Simulation summary

Calculations on the (011) surface of Sc₂CoAgSn₂ (Pmc2₁) with r2SCAN+rVV10 yield an E_surf of 1.25 J/m2.
With HSEsol, we obtain for Sr₇Al₁₂WO₂₄Se₂ (Cm) (remark: the magnetic order is undecided) a maximum on-site magnetic moment of 1.74 μ_B and a magnetization of 0.06 T.
Calculations on the (221) surface of CsCl-type HfCo with r2SCAN yield an E_surf of 2.49 J/m2.
With r2SCAN, we obtain for TiNb₃S₆ (P6₃22) a ΔE_f of -1.47 eV atom⁻¹.
Calculations on the (010) surface of Cs2CdSe2 (Ibam) with r2SCAN+rVV10 yield an electron affinity χ from a semilocal functional of 1.27 eV and an ionisation energy I at the semilocal level of 3.72 eV.
With optB88-vdW, we obtain for LiLaSb (P4/nmm) an atomic volume of 25.9 Å^3/atom.
With r2SCAN+rVV10, we obtain for the (11-26) surface of ZnSnBiAs (R3m) an E_surf of 0.51 J/m2.
With r2SCAN, we obtain for the (101̄0) surface of Ti₂SnN (P6₃/mmc) an E_surf of 1.22 J/m2.